DFT results

Experiment gives Ta2O5 (phase not stated) a formation enthalpy of -2100 kJ/mol (298 K). DFT-r2SCAN predicts that B-Ta$_{2}$O$_{5}$ (space group C2/c) has a formation energy of -3.09 eV per atom. DFT-r2SCAN gives GaTa$_{3}$N (space group Pm-3m) a formation energy of -0.36 eV per atom. As measured, BiY (Fm-3m) has a formation enthalpy of -44 kcal/mol (NaCl type). DFT-r2SCAN predicts that NaCl-type BiY has a formation energy of -1.13 eV per atom. DFT-PBEsol predicts that Y2Zn3 (space group Cmcm) has a formation energy of -0.36 eV per atom. r2SCANh predicts that Nb$_{2}$LiO$_{5}$ (space group Cmcm) has a formation energy of -2.76 eV per atom. DFT-r2SCAN gives ReWTa$_{2}$ (space group Fm-3m) a formation energy of -0.32 eV per atom. DFT-r2SCAN gives CaCu2Si2 (space group I4/mmm) a formation energy of -0.43 eV per atom. Measurements on RuSi (phase not stated) find a formation enthalpy of -67 kJ/mol, or -0.347 eV/atom (298 K). r2SCAN+rVV10 predicts that B20 RuSi has a formation energy of -0.66 eV per atom.